Calculated properties

Q: What does transition-state theory on ωB97M-V//r²SCAN+rVV10 give for phenylphosphonic acid adsorbed on methylated amorphous SiO$_{2}$ as a model for SiOCH, with 2.8 Si–CH$_{3}$ nm⁻² and 1.4 OH nm⁻² (supercell area 1.45 nm², p$_{gas}$ = 10 Pa) (remark: not checked against measurements; one patch of a glass that a learned potential made; the slab may have a lower form)?
A: The log10 of the equilibrium fractional coverage by the intact molecule at 250 °C, ignoring reactions is -1.7.

Task: estimate the rev-vdW-DF2//r²SCAN+rVV10 result for the reaction O-Zr(C5H5)(NMe2)2* + H2O → O-Zr(C5H5)(NMe2)(OH)* + HNMe2 (co-reactant's ligand exchange; following O-H* + ZrCp(NMe2)3 → O-Zr(C5H5)(NMe2)2* + HNMe2; the grafted Zr is bonded to two O of the surface) on hydroxylated m-ZrO$_{2}$($\bar{1}$11) with 4.5 bridging OH groups per nm² (in-plane supercell area 1.33 nm²) (remark: not checked against measurements).
Answer: energy of adsorption before reaction, with negative values for bound states -1.04 eV, reaction energy from separated reactants to separated products -1.05 eV and energy of the adsorbed products relative to the separated reactants, before desorption -0.23 eV